| Crystal | Space group | System | Functional | Largest spin moment on one atom [μB] |
|---|---|---|---|---|
| wurtzite-stannite copper cadmium germanium sulfide | - | Br_{S} (site 2 of 3), 12.5% Br doping | r2SCAN+rVV10 | 0.213 |
| MnHfO3 | R3c, No. 161 | - | r2SCAN+rVV10 | 3.979 |